| compound | symmetry | system | theory | remark | result |
|---|---|---|---|---|---|
| VSSe | No. 186 | isolated sheet, 2-layer stack | PW91 | - | theoretical band-gap energy 0.00 eV |
| Al$_2$PSb | No. 156 | (11-20) surface, 8.2 Å thin film | r2SCAN+D3(BJ) | - | theoretical smallest valence-to-conduction band gap at the same k-point 1.490 eV |
| InGaSSe | No. 164 | - | PBE+D3(BJ) | without LO-TO splitting | highest phonon wavenumber at q = 0 (without LO–TO splitting) 315 cm^-1 |
| Sc$_2$InN$_3$ | No. 164 | (10-10) surface, 11.2 Å thin film | PBE | - | ionization potential 3.72 eV |
| MgCdCl4 | - | neutral Cl vacancy (next to 1 Cd and 2 Mg) in a sheet, 24-atom cell | vdW-DF2 | doubtful | total spin magnetic moment of the cell 0.000 Bohr magnetons; largest single-site spin moment (m$_{max}$) 0.000 Bohr magnetons |
| Ge3Si3N8 | C2 | - | PBEsol | doubtful | direction-averaged hole mass m$_h$ (harmonic mean) 1.372 m0 |
| lead fluoride | No. 225 | (111) surface, 10.2 Å thin film | HSE06@PBE | - | EA 2.07 eV |
| hafnium tetrachloride | No. 2 | S on the Cl site (2-fold site), 1 in every 24 substituted | HSE06@PBE | - | theoretical widest gap in the density of states around E$_F$ 2.782 eV; theoretical energy separation between the highest filled and lowest empty states 2.061 eV; total spin magnetic moment of the cell 1 Bohr magnetons; largest single-site spin moment (m$_{max}$) 0.415 Bohr magnetons |
| zinc tin nitride | No. 160 | Al on the Sn site, 1 in every 7 substituted | PBE | doubtful | total spin magnetic moment of the cell 0.417 Bohr magnetons; largest single-site spin moment (m$_{max}$) 0.052 Bohr magnetons |
| Hf$_2$Ta$_3$CN$_4$ | No. 8 | - | PET-OMat-S (machine-learned potential) | - | formation energy per atom -1.21 eV per atom |
| H2P2ZrO6 | P-3m1 | sheet, 1 layer | r²SCAN | - | EA 1.97 eV |
| MgHg$_2$ | No. 139 | (110) surface, 13.8 Å thin film | PBE | - | surface energy 0.27 J/m² |
| MoGeSi | No. 107 | Cu on the Ge site, 11.1% Cu doping | PBE | - | lattice constant a 3.259 Å; lattice parameter c 8.146 Å; mean distance between the dopant and its 10 nearest neighbours 2.658 Å; per-atom volume change ΔV/V$_0$ -0.395 % |
| Hf$_3$TiC$_2$N$_2$ | No. 99 | (110) surface, 9.1 Å thin film | PBE | - | surface energy 1.41 J/m² |
| Mo$_2$SeS$_3$ | - | isolated sheet | HSE06 | doubtful | EA 3.59 eV |
| zinc-blende aluminum phosphide | - | (110) surface, 7.8 Å thin film | PBE | - | surface energy 0.89 J/m² |